{"formula": "Sc2Pt2InAl3", "sg": "Cm", "xc": "r2SCAN", "colour CIELAB (L*)": 78, "colour CIELAB (a*)": 1, "colour CIELAB (b*)": 5, "colour CIELAB (C*)": 5}
{"formula": "Ac2Be2SiO7", "sg": "P-421m", "xc": "r2SCAN", "electrons per atom (filled shells, Ac 6d)": 1.0, "band centre from the valence band top (filled shells, Ac 6d) [eV]": -2.64, "electrons per atom (filled shells, Ac 5f)": 0.4, "band centre from the valence band top (filled shells, Ac 5f) [eV]": -2.26, "electrons per atom (filled shells, Si 3p)": 0.9, "band centre from the valence band top (filled shells, Si 3p) [eV]": -4.62}
{"formula": "NaFeAuI5", "sg": "C2/c", "xc": "r2SCAN+U+rVV10", "nearest neighbours (Fe–I) [Å]": 2.54, "nearest neighbours (Au–I) [Å]": 2.58, "nearest neighbours (Na–I) [Å]": 3.18}
{"formula": "VMnRuGe", "sg": "F-43m", "xc": "r2SCAN", "interband ε2 (0.5 eV)": 0.22, "interband ε2 (0.75 eV)": 0.37, "interband ε2 (1 eV)": 2.8, "interband ε2 (1.25 eV)": 14, "interband ε2 (1.5 eV)": 38, "interband ε2 (2 eV)": 45}
{"formula": "ordered ZnIn0.5Ga2.5", "sg": "Immm", "xc": "r2SCAN", "reflectance (450 nm) [%]": 86, "reflectance (550 nm) [%]": 85, "reflectance (633 nm) [%]": 85, "reflectance (650 nm) [%]": 84}
{"formula": "DyAl", "sg": "Pbcm", "xc": "r2SCAN", "mean Bader charge (Dy) [e]": 1.18, "mean Bader charge (Al) [e]": -1.18}
{"formula": "Y2Pd5Sn2", "sg": "P4/mmm", "xc": "r2SCAN", "permittivity at 633 nm (ε1)": -9.3, "permittivity at 633 nm (ε2)": 17}
{"formula": "MgSb2O2(PO4)2", "sg": "P1", "xc": "r2SCAN", "nearest neighbours (P–O) [Å]": 1.50, "nearest neighbours (Sb–O) [Å]": 1.87, "nearest neighbours (Mg–O) [Å]": 1.95}
{"formula": "LaYMgGa", "sg": "F-43m", "xc": "r2SCAN", "states at the Fermi level [per eV per atom]": 0.66}
{"formula": "CsNaCeBr6", "sg": "P-31c", "xc": "r2SCAN+rVV10", "quadrupole coupling size (Br) [MHz]": 64.2, "highest NQR line (Br) [MHz]": 32.4}
{"formula": "Y3InB", "sg": "Pm-3m", "xc": "r2SCAN", "nearest neighbours (Y–B) [Å]": 2.52, "nearest neighbours (Y–In) [Å]": 3.57}
{"formula": "Ni4BP", "sg": "C2/c", "xc": "r2SCAN", "electrons per atom (filled shells, Ni 3d)": 8.8, "band centre from the Fermi level (filled shells, Ni 3d) [eV]": -2.36, "electrons per atom (filled shells, B 2p)": 2.8, "band centre from the Fermi level (filled shells, B 2p) [eV]": -5.53, "electrons per atom (filled shells, P 3p)": 3.8, "band centre from the Fermi level (filled shells, P 3p) [eV]": -5.94}
{"formula": "HfNbMn4", "sg": "F-43m", "xc": "r2SCAN", "mean Bader charge (Hf) [e]": 1.27, "mean Bader charge (Nb) [e]": 0.46, "mean Bader charge (Mn) [e]": -0.43}
{"formula": "NiPu2O8", "sg": "C2/m", "xc": "r2SCAN+U", "magnetic moment [μB/atom]": 0.00}
{"formula": "Ba2MgAl2", "sg": "C2/m", "xc": "r2SCAN", "unscreened plasma energy of free electrons [eV]": 2.13, "least unscreened plasma energy over polarisations [eV]": 1.82, "lowest plasmon [eV]": 9.62, "sunlight absorbed by an opaque piece [%]": 47, "daylight through a 10 nm film [%]": 28, "width of hyperbolic range [eV]": 0.00}
{"formula": "LaHf2Co2", "sg": "I4/mmm", "xc": "r2SCAN", "states at Fermi level with spin-orbit coupling [per eV per atom]": 0.82, "cohesive energy with spin-orbit coupling [eV/atom]": 5.11}